Computed values

- an isolated pair of neutral B and Se atoms, lowest electronic state found, classical scattering by the repulsive part of the potential, by centre-of-mass energy: scalar-relativistic ωB97M-V (remark: not checked against measurements) σMT(E = 100 eV) 2.24 Å², σMT(E = 300 eV) 1.19 Å², σMT(E = 1000 eV) 0.533 Å², σMT(E = 3000 eV) 0.213 Å²
- isolated system of one neutral aluminum atom and one neutral tin atom, energies in the center-of-mass system, classical scattering by the repulsive branch of the lowest state identified: scalar-relativistic CCSD(T) (remark: not checked against measurements) σMT(E = 100 eV) 3.83 Å², σMT(E = 300 eV) 2.32 Å², σMT(E = 1000 eV) 1.18 Å²
- isolated system of one neutral silver atom and one neutral lead atom, energies in the center-of-mass system, classical scattering by the repulsive branch of the lowest state identified: scalar-relativistic PBE0 (remark: not checked against measurements) σMT(E = 100 eV) 5.81 Å², σMT(E = 300 eV) 3.84 Å², σMT(E = 1000 eV) 2.20 Å², σMT(E = 3000 eV) 1.24 Å²
- an isolated pair of neutral Sn and W atoms, lowest electronic state found, classical scattering by the repulsive part of the potential, by centre-of-mass energy: scalar-relativistic LDA (remark: not checked against measurements) σMT(E = 100 eV) 5.49 Å², σMT(E = 300 eV) 3.57 Å², σMT(E = 1000 eV) 2.06 Å², σMT(E = 3000 eV) 1.16 Å²
- an isolated pair of neutral Kr and In atoms, lowest electronic state found, classical scattering by the repulsive part of the potential, by centre-of-mass energy: scalar-relativistic CCSD(T) (remark: not checked against measurements) σMT(E = 100 eV) 5.11 Å², σMT(E = 300 eV) 3.16 Å², σMT(E = 1000 eV) 1.77 Å², σMT(E = 3000 eV) 0.921 Å²
- an isolated pair of neutral P and Ta atoms, lowest electronic state found, classical scattering by the repulsive part of the potential, by centre-of-mass energy: scalar-relativistic ωB97M-V (remark: not checked against measurements) σMT(E = 100 eV) 3.99 Å², σMT(E = 300 eV) 2.46 Å², σMT(E = 1000 eV) 1.28 Å², σMT(E = 3000 eV) 0.656 Å²
- isolated system of one neutral argon atom and one neutral rubidium atom, energies in the center-of-mass system, classical scattering by the repulsive branch of the lowest state identified: scalar-relativistic MP2 (remark: not checked against measurements) σMT(E = 100 eV) 4.56 Å², σMT(E = 300 eV) 2.55 Å², σMT(E = 1000 eV) 1.20 Å²
- isolated system of one neutral cesium atom and one neutral bismuth atom, energies in the center-of-mass system, classical scattering by the repulsive branch of the lowest state identified: scalar-relativistic r2SCAN (remark: not checked against measurements) σMT(E = 100 eV) 6.71 Å², σMT(E = 300 eV) 4.24 Å², σMT(E = 1000 eV) 2.42 Å², σMT(E = 3000 eV) 1.34 Å²
- an isolated pair of neutral Be and B atoms, lowest electronic state found, classical scattering by the repulsive part of the potential, by centre-of-mass energy: scalar-relativistic PBE0 (remark: not checked against measurements) σMT(E = 100 eV) 0.887 Å², σMT(E = 300 eV) 0.364 Å², σMT(E = 1000 eV) 0.114 Å², σMT(E = 3000 eV) 0.0299 Å²
- an isolated pair of neutral Cu and Xe atoms, lowest electronic state found, classical scattering by the repulsive part of the potential, by centre-of-mass energy: scalar-relativistic MP2 (remark: not checked against measurements) σMT(E = 100 eV) 4.42 Å²
- isolated system of one neutral neon atom and one neutral germanium atom, energies in the center-of-mass system, classical scattering by the repulsive branch of the lowest state identified: scalar-relativistic MP2 (remark: not checked against measurements; less sure, as one determinant describes the pair poorly) σMT(E = 300 eV) 1.63 Å², σMT(E = 1000 eV) 0.768 Å², σMT(E = 3000 eV) 0.348 Å²
- an isolated pair of neutral As and Pt atoms, lowest electronic state found, classical scattering by the repulsive part of the potential, by centre-of-mass energy: scalar-relativistic PBE0 (remark: not checked against measurements) σMT(E = 100 eV) 4.70 Å², σMT(E = 300 eV) 3.12 Å², σMT(E = 1000 eV) 1.77 Å², σMT(E = 3000 eV) 0.984 Å²
- isolated system of one neutral beryllium atom and one neutral thallium atom, energies in the center-of-mass system, classical scattering by the repulsive branch of the lowest state identified: scalar-relativistic Hartree-Fock (remark: not checked against measurements) σMT(E = 100 eV) 2.70 Å², σMT(E = 300 eV) 1.51 Å², σMT(E = 1000 eV) 0.686 Å², σMT(E = 3000 eV) 0.300 Å²
- an isolated pair of neutral F and Al atoms, lowest electronic state found, classical scattering by the repulsive part of the potential, by centre-of-mass energy: scalar-relativistic ωB97M-V (remark: not checked against measurements) σMT(E = 100 eV) 2.11 Å², σMT(E = 300 eV) 1.10 Å², σMT(E = 1000 eV) 0.454 Å², σMT(E = 3000 eV) 0.181 Å²
- isolated system of one neutral potassium atom and one neutral arsenic atom, energies in the center-of-mass system, classical scattering by the repulsive branch of the lowest state identified: scalar-relativistic PBE0 (remark: not checked against measurements) σMT(E = 100 eV) 3.90 Å², σMT(E = 300 eV) 2.28 Å², σMT(E = 1000 eV) 1.11 Å², σMT(E = 3000 eV) 0.543 Å²
- isolated system of one neutral iodine atom and one neutral tantalum atom, energies in the center-of-mass system, classical scattering by the repulsive branch of the lowest state identified: scalar-relativistic PBE0 (remark: not checked against measurements) σMT(E = 100 eV) 5.86 Å², σMT(E = 300 eV) 3.73 Å², σMT(E = 1000 eV) 2.11 Å², σMT(E = 3000 eV) 1.19 Å²